Simulation summary

| formula | method | remark | specific heat capacity in the harmonic approximation at 100 K [kJ/(kg K)] | specific heat capacity in the harmonic approximation at 150 K [kJ/(kg K)] | specific heat capacity in the harmonic approximation at 200 K [kJ/(kg K)] | specific heat capacity in the harmonic approximation at 250 K [kJ/(kg K)] | specific heat capacity in the harmonic approximation at room temperature [kJ/(kg K)] | specific heat capacity in the harmonic approximation at 400 K [kJ/(kg K)] |
|---|---|---|---|---|---|---|---|---|
| Ni0.66Si0.34 glass | r2SCAN | a learned potential made the glass | 0.245 | 0.345 | 0.403 | 0.437 | 0.459 | 0.482 |